DFT results

Nb5B2As (space group Fmmm), neutral niobium vacancy defect (3-fold site), supercell of 32 atoms by LDA => DOS near EF (about ±0.4 eV) 0.422 states/eV per atom
SnYMg2N (space group P4/mmm), neutral tin-on-magnesium antisite, supercell of 30 atoms by HSE => DOS near EF (about ±0.4 eV) 0.089 states/eV per atom
Al3Co4Fe (space group P4/mmm), neutral iron vacancy defect, supercell of 32 atoms by rev-vdW-DF2 => DOS near EF (about ±0.4 eV) 0.585 states/eV per atom, degree of spin polarisation around EF -4.47 %, total magnetization of the cell 14.02 μ_B, largest local spin magnetic moment μ_spin 2.737 μ_B
CuIr3Hf4 (space group Pmm2) by optB88-vdW => DOS near EF (about ±0.4 eV) 0.622 states/eV per atom
AuNb2 (space group P4/nmm) by HSE => DOS near EF (about ±0.4 eV) 0.595 states/eV per atom
Zr3NiSi3 (space group C2/m), Ge substituting for Si (next to 1 Ni, 1 Si and 7 Zr), 8.33% Ge by r²SCAN+rVV10 => DOS near EF (about ±0.4 eV) 0.463 states/eV per atom
YIr6Ge3Si (space group P-6m2) by optB88-vdW => DOS near EF (about ±0.4 eV) 0.362 states/eV per atom
AlV3Nb2 (space group P63/mmc) by GGA-PBEsol => DOS near EF (about ±0.4 eV) 1.060 states/eV per atom, Hill shear modulus 56.94 GPa, Hill Young's modulus EH 154.8 GPa, second-order elastic constant C11 252.5 GPa, second-order elastic constant C12 182.3 GPa, second-order elastic constant C13 110.9 GPa
TiMo7N8 (space group P-6m2) by HSEsol => DOS near EF (about ±0.4 eV) 0.302 states/eV per atom
Ta2LaBa3O9 (space group P-3m1), titanium atom occupying a tantalum lattice site, 1/6 substitution by r²SCAN-L => DOS near EF (about ±0.4 eV) 0.221 states/eV per atom
Cr2CeCSi2 (space group P4/mmm) by AM05 (remark: doubtful: the result may have an error that comes from the set-up or the analysis) => DOS near EF (about ±0.4 eV) 1.239 states/eV per atom
GaIr2Ca2Si (space group P4mm), yttrium atom occupying a calcium lattice site (8-fold site), 1/8 substitution by HSE => DOS near EF (about ±0.4 eV) 0.352 states/eV per atom
Bi4Ag3MgSr2 (space group P-4m2), neutral silver vacancy defect (4-fold site), supercell of 30 atoms by r²SCAN => DOS near EF (about ±0.4 eV) 0.164 states/eV per atom
Co6Hf2B (space group P4/mmm) by GGA-PBEsol => DOS near EF (about ±0.4 eV) 0.906 states/eV per atom, degree of spin polarisation around EF -37.44 %, largest local spin magnetic moment μ_spin 0.651 μ_B
Zn6CaSr5 (space group C2/m), lanthanum atom occupying a strontium lattice site (site 3 of 3), 1/15 substitution by HSE => DOS near EF (about ±0.4 eV) 0.615 states/eV per atom
ordered Ta0.8Nb0.2Ir (space group P4/mmm), scandium atom occupying a tantalum lattice site (site 2 of 2), 1/16 substitution by GGA-PBEsol => DOS near EF (about ±0.4 eV) 0.770 states/eV per atom
Ga4AlN4P (space group Imm2) by HSE => DOS near EF (about ±0.4 eV) 0.023 states/eV per atom
InCo4Se8 (space group F-43m), tin atom occupying an indium lattice site, 1/4 substitution by optB88-vdW => DOS near EF (about ±0.4 eV) 0.646 states/eV per atom
RhSb3Se4S4 (space group C2/m) by HSE06+D3(BJ) => DOS near EF (about ±0.4 eV) 0.307 states/eV per atom
VMo3Se7Te (space group P3m1), antimony atom occupying a selenium lattice site (site 7 of 7), 3.57% Sb doping by r²SCAN+D3(BJ) => DOS near EF (about ±0.4 eV) 0.273 states/eV per atom, degree of spin polarisation around EF -3.70 %, total magnetization of the cell 3.891 μ_B, largest local spin magnetic moment μ_spin 1.136 μ_B
PdLaGeP (space group P4/nmm), neutral lanthanum vacancy defect, supercell of 32 atoms by HSE => DOS near EF (about ±0.4 eV) 0.395 states/eV per atom
Y7Ga3N2 (space group P2/m), Sn substituting for Ga (16-fold site), 1 in 6 by r²SCAN+D3(BJ)-ATM+SOC => DOS near EF (about ±0.4 eV) 0.382 states/eV per atom
ordered PdGe0.25Si0.75 (space group Pm), nickel atom occupying a silicon lattice site (site 3 of 3), 1/12 substitution by HSE (remark: doubtful: the average over energy may be far from the value at the Fermi level itself, and can even change the other way) => DOS near EF (about ±0.4 eV) 0.203 states/eV per atom
CaIrGaAl (space group R3m), neutral Ga vacancy, 52-atom cell by r²SCAN => DOS near EF (about ±0.4 eV) 0.399 states/eV per atom